Crystal	Space group	Case	experiment	Method	Calculated E_gap [eV]
SrAu2Zn2	I4/mmm, tetragonal	(100)-oriented surface, 4.2 Å thick layer	-	r²SCAN	0.00
Sc2GaAlN4	C2/m, monoclinic	(010)-oriented surface, 4.6 Å thick layer	-	HISS	1.90
HgSe	Pmn21, orthorhombic	-	HgSe (F-43m): band gap = 0.0 eV (zero-gap material)	sX-LDA	0.53
L12 NbRh3	-	(111)-oriented surface, 4.4 Å thick layer	-	HSE12+SOC	0.00
NaP	-	(001) film, about 10 Å thick	-	HSE06	1.71
IrRh3	I4/mmm	(100) surface, 9.5 Å film	-	r2SCAN+SOC	0.00
Cs2KRbSe6	Cm, monoclinic	-	-	HSE06	1.79
BaSnZnSb2	Cmc21	-	-	HSE06	0.00
CrB-type ScSi	-	(100)-oriented surface, 4.0 Å thick layer	bulk ScSi (Cmcm): band gap = 0 eV (metallic, no gap)	HSE06	0.00
TiNiSb	F-43m	(110) surface, 12.5 Å film	-	HISS	0.00
Pt2Ni	I41/amd, tetragonal	(001)-oriented surface, 17.1 Å thick layer	-	r²SCAN	0.00
CaMgAgGa	F-43m, cubic	(110)-oriented surface, 7.3 Å thick layer	-	HSE06	0.00
CaMgAuIn	C2/m	(110) surface, 8.2 Å film	-	HSE06	0.00
C40 TaGe2	P6422	-	band gap = 0 eV (C40, a metal, no gap)	mBEEF	0.00
CrAl3	P63/mmc	(0001) surface, 9.1 Å film	-	HSE06	0.00
RbTlS	C2/m, monoclinic	-	-	r²SCAN	1.74
Fr3Cu3Sb2	R-3m, rhombohedral	-	-	DD-r2SCANH	2.20
LaCoPdP2	P4/nmm, tetragonal	-	-	HSE12	0.00
Hf2Zr2S7Se	Cm, monoclinic	isolated sheet, 1 monolayer	-	HSE06+D3(BJ)	1.80
ZrAgAl	P-6m2, hexagonal	-	-	LDA	0.00
OsBiSe	P21/c, monoclinic	(010)-oriented surface, 9.6 Å thick layer	-	rev-vdW-DF2	0.00
Mg4Rh5Zn	P4/mmm, tetragonal	(110)-oriented surface, 6.5 Å thick layer	-	HSE06	0.00
BaHfAu2Ga2	P-6m2, hexagonal	(11-20)-oriented surface, 4.4 Å thick layer	-	r²SCAN	0.00
Ti5Nb2	C2/c, monoclinic	(001)-oriented surface, 10.7 Å thick layer	-	HSE06	0.00